Simulation summary

In experiments on V2O5 (Pmmn), the band gap is 2.2 eV (indirect). HSE predicts that α-V2O5 (Pmmn, No. 59) has a calculated energy band gap of 3.42 eV.